When TiRuPtCu (space group Pmmm) is calculated with r²SCAN, the cell volume per atom is 13.8 Å³ per atom.
When CsB₅O₆(OH)₄·2H₂O (space group C2/c) is calculated with r2SCAN+rVV10, the hydrostatic pressure coefficient of the energy gap is 170 meV/GPa, the theoretical ∂Eg/∂(ln V) is -3.93 eV, the theoretical hydrostatic deformation potential of the lowest direct gap (dE/d ln V) is -3.93 eV and the hydrostatic bulk modulus is 23.1 GPa.
We ran r²SCAN on Cu2 Pd5 Pt5 (space group C2/m) and found that its mean Bader effective charge QB of Pd is 0.04 e, its mean Bader effective charge QB of Pt is -0.19 e and its mean Bader effective charge QB of Cu is 0.39 e.
We ran r²SCAN on Mn2Ir5AlB2 (space group P4/mbm) and found that its largest spin magnetic moment in an atom-centered sphere is 4.02 μ_B and its E(best non-AM order) − E(best AM order) is -59 meV per magnetic atom.
We ran r²SCAN on La5AuGa2 (space group I4/mcm) and found that its ρλ product along the least favorable axis is 50.3 ×10⁻¹⁶ Ω m² and its degree of transport spin polarisation is -6 %.
When Ga7 La2 Zn1 (space group P4̄m2) is calculated with r²SCAN, the Ga 4s orbital occupancy per atom is 1.0, the centroid of the occupied Ga 4s PDOS (EF = 0) is -7.15 eV, the Ga 4p orbital occupancy per atom is 2.2 and the centroid of the occupied Ga 4p PDOS (EF = 0) is -3.75 eV.
We ran r2SCAN+U on Al1 Cr1 F6 (space group P3̄1c) and found that its largest spin magnetic moment in an atom-centered sphere is 2.42 μ_B, its mean spin splitting ⟨ΔEs⟩ of the filled bands (topmost 1 eV) is 0.009 eV, its average spin splitting within 1 eV above the conduction band minimum is 0.002 eV and its E(best non-AM order) − E(best AM order) is 0.1 meV per magnetic atom.
When Hf4 S1 Te5 (space group C2/m) is calculated with r2SCAN+rVV10, the Drude plasma frequency is 2.65 eV, the root-mean-square Fermi velocity is 5.19 ×10⁵ m/s, the product of resistivity and mean free path is 38.3 ×10⁻¹⁶ Ω m², the lowest plasma frequency ωp is 0.77 eV, the largest intraband plasma frequency is 4.18 eV and the resistivity scaling figure of merit ρλ for the best axis is 16.1 ×10⁻¹⁶ Ω m².